First-principles data

compound & symmetry & system & method & remark & isotropic hyperfine constant a(²⁹Si) [MHz] & ²⁹Si dipolar hyperfine coupling T (A∥ = a_iso + 2T) [MHz] \\
\hline
4H-SiC & P63mc & Mo on Si's site, 4H polytype, charge -1, spin 3/2, on the quasi-cubic site of Si, about Cs symmetry, nucleus: Si with 4 C at 1.85 to 1.91 Å, 3.06 Å from the atom with the most spin, mean of 3 alike & DD-PBE0 on HSE06 geometries & the isotropic part lacks core polarization & -17.5 & -0.91 \\
diamond cubic Si & - & vanadium interstitial next to a substitutional Au dopant, charge +1, spin 1/2, about C2v symmetry, nucleus: Si with 4 Si at 2.36 to 2.37 Å, 7.07 Å from the atom with the most spin, mean of 2 alike & PBEsol on HSE06 geometries & the ground state is unsure; may be spin-contaminated; the isotropic part lacks core polarization & 17.0 & 2.95 \\